Computed values

Within ωB97M-V//ωB97X-D3(BJ), gas-phase fragmentation of the TaF⁻ anion to Ta⁻ and atomic F (remark: not checked against measurements; includes a large, rough spin-orbit shift; an atom's spin-orbit lowering may be too small) is found to have a dissociation energy at 0 K of 6.68 eV.

the gas-phase dissociation WCl5(NCMe)⁻ → WCl5⁻ + MeCN (NCMe: acetonitrile) was studied in ωB97M-V//ωB97X-D3(BJ) (remark: not checked against measurements; far from the other functionals), where its dissociation energy at 0 K equals 0.45 eV.

Within ωB97M-V//ωB97X-D3(BJ), the reaction SiCl₂(OSiH₃)⁺(g) → SiCl₂⁺(g) + SiH₃O(g) (remark: not checked against measurements) is found to have a dissociation energy at 0 K of 6.06 eV.

the P⁻ + NH₂ dissociation channel of gaseous P(NH₂)⁻ was studied in ωB97M-V//ωB97X-D3(BJ) (remark: not checked against measurements), where its dissociation energy at 0 K equals 3.03 eV.